First-principles data

Within HSE06-D3(BJ)//r²SCAN+rVV10 with a CCSD(T) cluster correction, the reaction B(C2H5)2* → BH(C2H5)* + C2H4(g) (β-hydride elimination; the group's β H atom goes to the B atom that bore the alkyl) at the two atoms of one dimer (Ge-B(C2H5)2 and Ge-H) on otherwise H-covered Si(001)-2×1, with its top layer of Ge (in-plane supercell area of 2.36 nm²) (remark: not checked against measurements) is found to have a reaction energy (to the separated products) of 1.60 eV. a substitutional H atom in the top layer of Cu(110) (H off-centre in the vacancy, vacancy formation energy included) was studied in BEEF-vdW on rescaled rev-vdW-DF2 geometries (remark: the same calculation in rev-vdW-DF2 missed its lab check on pure metals; metastable, as the impurity lies lower away from the site), where its substitution energy (H taken from gaseous ½ H2, Cu returned to solid Cu) equals 0.33 eV and its segregation energy (from the like site 3.7 Å deep, negative if this site is favored) equals -1.08 eV. The band of the rock of NH2 bonded to Al (6 modes per cell) at the reacting site before the step N-H* + MoO2Cl2 → N-MoO2Cl* + HCl on (10-10) surface of AlN with one NH2 group bonded to each outermost aluminum and one hydrogen atom to each outermost nitrogen (in-plane cell area of 0.9 nm²) was studied in GGA-PBEsol (remark: not checked against measurements; rough, from few k-points), where its infrared intensity (per cell, summed over both in-plane directions) equals 220 km/mol. An O atom (of a hydroxyl; neighbours Ga at 2.02 Å (which has 5 O), In at 2.16 Å (5 O), In at 2.27 Å (6 O); H at 0.996 Å; 1.0 Å from the defect) at an O vacancy holding two H (charge +2; as one H on metal and a hydroxyl; the missing O was bonded to 2 In, 1 Ga and 1 Zn; nearest metals Zn at 1.8 Å, Ga at 1.9 Å, In at 2.8 Å, In at 2.8 Å and In at 3.2 Å) in amorphous indium gallium zinc oxide with an atomic ratio of In:Ga:Zn = 3:2:1 was studied in r2SCAN meta-GGA (remark: not checked against measurements; a learned potential made the glass; without the cell's charged background, about 0.2 eV higher per unit of positive charge; with the core hole its sign may differ), where its initial-state O 1s binding-energy shift (relative to its element's mean in the defect-free film) equals 1.28 eV and its initial-state O 1s binding-energy shift (relative to the same atom without the defect) equals 1.37 eV. The band of the O-H stretch of hydrogen-bonded OH bonded to Si (the higher in wavenumber of 2 such; one mode per cell) at the reacting site after the step O-SiMe3* + SiH2(NEt2)2 → O-SiH2(NEt2)* + SiMe3(NEt2) (earlier: SiMe3(NMe2) binds at O-H and loses NMe2 as HNMe2) on Q³ α-cristobalite SiO2(101) surface (4.9 SiOH nm⁻²) (in-plane cell area of 1.6 nm²) was studied in rev-vdW-DF2 (remark: such values missed their lab check in r2SCAN+rVV10; the product may have lower forms), where its harmonic wavenumber equals 3365 cm-1. The band of the N-H stretch of weakly hydrogen-bonded NH2 bonded to Hf and Si (mixed with the antisymmetric N-H stretch of hydrogen-bonded NH2 bonded to Hf and Si; the higher in wavenumber of 2 such; one mode per cell) at the reacting site after the step N-H* + HfI4 → N-HfI3* + HI on β-Si3N4(0001) with 6.0 NH2 and 6.0 NH per nm² (1.5 nm² cell) was studied in r²SCAN+rVV10 (remark: not checked against measurements; the product may have lower forms), where its infrared intensity (per cell, field normal to the surface) equals 34 km/mol. An ordered monolayer of the alkene C8H8 (Si-H* + R-CH=CH2 → Si-CH2CH2R*, R = phenyl) on H/Si(110) (1 ML, on-top sites) (4.79 molecules/nm², 2 per cell) was studied in BEEF-vdW on rev-vdW-DF2 geometries (remark: not checked against measurements), where its reaction energy per molecule (from the uncoated surface and the gas, negative if favourable) equals -1.17 eV. Within GGA-PBEsol, adsorbed In cluster of size n = 4 on Ir(111) (prior to any reaction with the substrate) (remark: the same calculation in r2SCAN+rVV10 missed its lab check; a larger cell may hold a lower, longer shape) is found to have an energy of the heaped or upright form less the flat-lying form of 1.03 eV. the reaction Si2H6* → 2 SiH3* on Co/Si-terminated CoSi(100) precovered with 1.9 (EtCp) per nm² (in-plane cell area 1.56 nm²) was studied in harmonic transition-state theory on rev-vdW-DF2 (remark: this method missed its lab check on clean surfaces' barriers; it may split as it lands; the barrier may be too high, as the path starts above the reactants' lowest state; a lower path, on which other bonds change too, may exist), where its log10 of the forward rate constant in s⁻¹ (200 °C) equals -1.3, its log10 of the forward rate constant in s⁻¹ (300 °C) equals 1.1 and its log10 of the forward rate constant in s⁻¹ (400 °C) equals 2.8. Within r²SCAN+rVV10, a C atom (bonded to 2 H, C and S) of intact adsorbed BuSH on adsorbate-free W (110) facet (adsorbed at a surface density of 0.88 × 10¹⁴ per cm²) (remark: at best metastable, as a reacted form is lower) is found to have a bond length C-H of 1.09 Å, a bond length C-C of 1.51 Å, a bond length C-S of 1.85 Å and a height above the adsorbate-free surface's top heavy atom of 3.3 Å. Within r2SCAN meta-GGA, LiNbO3 (R3c) (LiNbO3-type structure, in biaxial tension in (11-20), equal strains in the plane, free along its normal) (remark: past the first instability in r2SCAN; on a coarse k-mesh that may miss the band edges) is found to have a band gap (at r2SCAN's highest stress) of 3.58 eV. Ga-site Be paired with Ga-site Al (Be_Ga–Al_Ga) in monoclinic gallia (charge 0, spin 1/2, on the Ga site with 4 O at a mean 1.84 Å and the Ga site with 6 O at a mean 2.00 Å, about C1 symmetry, nucleus: Al with 6 O at 1.88 to 2.00 Å, part of the defect, 4.68 Å from the atom with the most spin) was studied in PBEsol on HSE06 geometries (remark: the isotropic part lacks core polarization), where its isotropic ²⁷Al hyperfine coupling a equals -0.40 MHz and its axial ²⁷Al hyperfine coupling b (A∥ = a + 2b) equals 0.15 MHz. The ligand transfer F* + Si(CH3)3(NMe2) → NMe2* + SiF(CH3)3, which hands NMe2 to the added Al atom (originally bonded to 5 F) on α-AlF3(01-12) + 1 AlF3 (surface area of 1.92 nm² per cell) was studied in r²SCAN+rVV10, where its zero-point correction to the activation barrier (from the adsorbed state) equals -0.03 eV, its zero-point correction to the transition-state energy (relative to the separated reactants) equals -0.04 eV and its zero-point correction to the adsorption energy before reaction equals -0.02 eV. interstitial C at the coincidence interface of Al-terminated θ-CuAl2(001) with TiN(001) (solute coverage 1 atom per 0.72 nm², 1:4 coincidence cell, 0° rotation, TiN strained 0.3% and 0.3%) was studied in r2SCAN meta-GGA (remark: this method missed its lab check; an idealized interface, with no sites tried inside the TiN), where its Rice-Wang change in the work of separation per solute atom (negative if embrittling) (solute on the TiN fracture surface) equals 1.12 eV and its change in the work of separation per area (solute on the TiN fracture surface) equals 0.25 J/m². Si-site vanadium paired with C-site Cl in 4H-carborundum (4H polytype, charge 0, spin 1, on the quasi-cubic site of C and the quasi-cubic site of Si, about Cs symmetry, nucleus: C with 4 Si at 1.87 to 1.89 Å, 4.04 Å from the atom with the most spin, mean of 4 alike) was studied in r²SCAN on HSE06 geometries (remark: in a test radical the isotropic part was over 25% off the all-electron value), where its isotropic ¹³C hyperfine coupling a equals 3.87 MHz and its axial ¹³C hyperfine coupling b (A∥ = a + 2b) equals 0.50 MHz. Within HSE06 hybrid DFT, O-site N paired with O-site N (N_O–N_O) in rock salt magnesia (charge +2, spin 1, about D2h symmetry, nucleus: O with 6 Mg at 1.91 to 2.17 Å, 3.17 Å from the atom with the most spin, mean of 4 alike) is found to have an isotropic ¹⁷O hyperfine coupling a of -1.23 MHz, an axial ¹⁷O hyperfine coupling b (A∥ = a + 2b) of -0.80 MHz, a quadrupole coupling eQVzz/h of ¹⁷O of -0.61 MHz, a field-gradient asymmetry η of 0.55, a net spin on the atom (in its Voronoi cell) of 0.008 electrons and a net p spin on the atom (in its PAW sphere) of 0.006 electrons.